First-principles data

Formula & Case & Theory & Remark & Stable charge state q for E$_F$ anywhere in the Si$_{0.75}$Ge$_{0.25}$ band gap [e] \\
\hline
Si dangling bond (backed by three O) with added O near the interface of SiO2 on Si0.75Ge0.25(001) strained to Si & within non-crystalline SiO$_2$, 3.6 Å from interface no. 2 & r²SCAN & one site in one model; shallow levels aren't counted; a lower structure may be missing; the passivant also bonds to other atoms & -1 \\
B on Si's site with added H near the interface of pseudomorphic Si0.75Ge0.25 on Si(001) & depth in Si = 0.7 Å, relative to interface 1 & TASK & one site in one model; shallow levels aren't counted & 0.00 \\